Simulation summary

r2SCAN+rVV10 run on RuBr2F (space group No. 71) finished: heat of formation = -0.86 eV atom⁻¹
DFT-r2SCAN run on UHf2C3 (space group Immm) finished: heat of formation = -0.79 eV atom⁻¹